rock-salt SrO with 1 Ba for Sr in 16 formula units, stress-free by LDA (remark: not checked against measurements) → mixing energy relative to 0.937 rock-salt SrO + 0.063 rock-salt BaO 14.8 meV per formula unit